Simulation summary

Q: What does HSE06 hybrid DFT give for a gold dopant on a tin site (Au_{Sn}) in cassiterite (SnO2) (charge state -1, spin S = 1, roughly D2h local symmetry) (remark: the ground state is unsure)?
A: The total gold spin population is 1.02 electrons, the total oxygen spin population is 0.95 electrons and the total tin spin population is 0.03 electrons.